formula, symmetry, system, theory, result
AgCuHgSnSe4, #40, -, HSE06, calculated bandgap 0.00 eV
Ba2TiSnO6, #123, on the lattice of Ba2ZrSnO6, PBEsol, calculated lowest direct bandgap 1.567 eV